GaGeSbSe4 in R3m, on the lattice of ScGeSbSe4 by r2SCAN -> calculated bandgap energy 0.0 eV
rhombohedral BaCu₂Sn in R3̄m, on the lattice of BaAu2Sn by rev-vdW-DF2 -> calculated bandgap energy 0.0 eV
trigonal Ru₂NiAl₃ in P3̄m1, at 2.5 GPa by mBEEF -> calculated bandgap energy 0.0 eV
tetragonal Mg₂HfZrAu₄ in P4/mmm, on the lattice of Mg2HfZrRh4 by HSEsol+SOC -> calculated bandgap energy 0.0 eV